Relaxed structures from a DFT study of these cases:
- Ag on Rh's site in RhAl (Pm-3m)
- Ag on Al's site in RhAl (Pm-3m)
- dissolved Ag in RhAl (Pm-3m)
- Ag migration by the vacancy mechanism in RhAl (Pm-3m)

They can include metastable forms and reference structures, such as a clean host or a free molecule. Learned potentials proposed many of the starting structures, and made any amorphous part.

The perfect supercell (54 Al and 54 Rh atoms), relaxed in r2SCAN:
108
Lattice="8.9362 0 8.9362 0 8.9362 8.9362 0 -8.9362 8.9362" pbc="T T T"
Rh 2.973 -0.001 2.979
Al 1.484 -1.49 4.468
Al 1.484 1.488 4.468
Rh 2.973 -2.98 5.958
Rh 2.973 -0.001 5.958
Rh 5.952 -0.001 5.958
Rh 2.973 2.978 5.958
Al 1.483 -4.469 7.447
Al 1.484 -1.49 7.447
Al 4.462 -1.49 7.447
Al 1.484 1.488 7.447
Al 4.462 1.488 7.447
Al 1.484 4.467 7.447
Rh 2.973 -5.958 8.937
Rh 2.973 -2.98 8.937
Rh 5.952 -2.98 8.936
Rh 2.973 -0.001 8.937
Rh 5.952 -0.001 8.936
Rh 8.93 -0.001 8.936
Rh 2.973 2.978 8.937
Rh 5.952 2.978 8.937
Rh 2.973 5.957 8.937
Al 1.483 -7.448 10.426
Al 1.484 -4.469 10.426
Al 4.462 -4.469 10.426
Al 1.484 -1.49 10.426
Al 4.462 -1.49 10.426
Al 7.441 -1.49 10.426
Al 1.483 1.488 10.426
Al 4.462 1.489 10.426
Al 7.441 1.488 10.426
Al 1.484 4.467 10.426
Al 4.462 4.467 10.426
Al 1.484 7.446 10.426
Rh 2.973 -5.958 11.915
Rh 5.952 -5.958 11.915
Rh 2.973 -2.98 11.915
Rh 5.952 -2.98 11.915
Rh 8.93 -2.979 11.915
Rh 2.973 -0.001 11.915
Rh 5.952 -0.001 11.915
Rh 8.93 -0.001 11.915
Rh 2.973 2.978 11.915
Rh 5.952 2.978 11.915
Rh 8.93 2.978 11.915
Rh 2.973 5.957 11.915
Rh 5.952 5.957 11.915
Al 4.462 -7.448 13.405
Al 1.484 -4.469 13.405
Al 4.462 -4.469 13.405
Al 7.441 -4.469 13.405
Al 1.484 -1.49 13.405
Al 4.462 -1.49 13.405
Al 7.441 -1.49 13.405
Al 1.484 1.488 13.405
Al 4.462 1.488 13.405
Al 7.441 1.488 13.405
Al 1.484 4.467 13.405
Al 4.462 4.467 13.405
Al 7.441 4.467 13.405
Al 4.462 7.446 13.405
Rh 5.952 -5.958 14.894
Rh 8.93 -5.958 14.894
Rh 2.973 -2.98 14.894
Rh 5.952 -2.98 14.894
Rh 8.93 -2.98 14.894
Rh 2.973 -0.001 14.894
Rh 5.952 -0.001 14.894
Rh 8.93 -0.001 14.894
Rh 2.973 2.978 14.894
Rh 5.952 2.978 14.894
Rh 8.93 2.978 14.894
Rh 5.952 5.957 14.894
Rh 8.93 5.957 14.894
Al 7.441 -7.448 16.383
Al 4.462 -4.469 16.384
Al 7.441 -4.469 16.383
Al 1.484 -1.49 16.384
Al 4.462 -1.49 16.383
Al 7.441 -1.49 16.384
Al 1.484 1.488 16.384
Al 4.462 1.489 16.383
Al 7.441 1.488 16.383
Al 4.462 4.467 16.384
Al 7.441 4.467 16.383
Al 7.441 7.446 16.384
Rh 8.93 -5.958 17.873
Rh 5.951 -2.98 17.873
Rh 8.93 -2.979 17.873
Rh 2.973 -0.001 17.873
Rh 5.952 -0.001 17.873
Rh 8.93 -0.001 17.873
Rh 5.952 2.978 17.873
Rh 8.93 2.978 17.873
Rh 8.93 5.957 17.873
Al 7.441 -4.469 19.362
Al 4.462 -1.49 19.362
Al 7.441 -1.49 19.362
Al 4.462 1.488 19.362
Al 7.441 1.488 19.362
Al 7.441 4.467 19.362
Rh 8.93 -2.98 20.852
Rh 5.952 -0.001 20.852
Rh 8.93 -0.001 20.851
Rh 8.93 2.978 20.852
Al 7.441 -1.49 22.341
Al 7.441 1.488 22.341
Rh 8.93 -0.001 23.83
